Calculations on an isolated 1.06 nm thick (10-10) slab of hexagonal Co [P6_3/mmc, #194] (10 atomic layers, both faces Co-terminated and cut 0.71 Å above the next layer) with DFT (PBEsol) (remark: this method missed its lab check on elements' work functions) yield a work function of 4.85 eV.